We ran r2SCAN on tantalum dissolved at low concentration in hcp Co (P6₃/mmc) and found that its solution energy of Ta on the Co site is 0.56 eV, its heat of solution of tantalum on the cobalt sublattice at the solubility limit is 0.98 eV and its volume change per Ta atom substituting for Co is 6.3 Å^3.